* UCo₃ (space group R3̄m, no. 166), (0001)-plane biaxial strain: +4.5%: PBEsol+SOC density of states within about 0.4 eV of the Fermi level 1.941 states/eV per atom
* Ni₃AuSn₂ (space group P6₃/mmc, no. 194): MVS computed band gap 0.0 eV
* C₂HgN₂S₂ (space group C2/m, no. 12): DFT (LDA) (remark: doubtful: it includes the strain energy of another functional's geometry) formation energy 0.3 eV per atom [expt.: formation enthalpy = 48 kcal/mol, or 0.297 eV/atom (thiocyanate, single crystal)]
* Ti₂Sb₂TeSe (space group Imm2, no. 44), under an applied pressure of 1.5 GPa: DFT (r2SCAN) density of states within about 0.2 eV of the Fermi level 0.191 states/eV per atom
* YScIn₆ (space group P4/mmm, no. 123): DFT-PBEsol volume 23 Å³ per atom
* Hf₆GaN (space group R3̄, no. 148): AM05 density of states within about 0.2 eV of the Fermi level 0.775 states/eV per atom
* Be₄CdSe₅ (space group P3m1, no. 156): DD-PBE0 computed band gap 1.9 eV
* In₇P₅As₂ (space group I4̄m2, no. 119), (100)-plane biaxial strain: +3%: DFT (r2SCAN) volume 28 Å³ per atom
* RbAgBr₃ (space group I4/m, no. 87), +3% strain along [100], no Poisson relaxation: DFT-PBEsol density of states within about 0.2 eV of the Fermi level 0.216 states/eV per atom, energy relative to the unstrained cell 1.870 meV/atom, uniaxial stress, positive in tension 0.732 GPa
* BaMgAgGa (space group R3m, no. 160), under uniaxial strain of +2.4% in the [0001] direction: DFT (r2SCAN) lattice constant a 4.716 Å, lattice constant c 18.00 Å, density 4.874 g/cm³, mean distance to the nearest neighbour 2.912 Å, shortest distance from Ag to its first shell of neighbours 2.748 Å, longest distance from Ag to its first shell of neighbours 2.876 Å
* Mg₄CdSnS₆ (space group P2/m, no. 10), constrained to the Mg₄CdZnS₆ lattice: SCAN hole mass (harmonic mean over directions) 0.534 m_e
* GdPdSn (space group P6̄2m, no. 189): MACE-MPA-0 (machine-learned potential) bulk modulus 94 GPa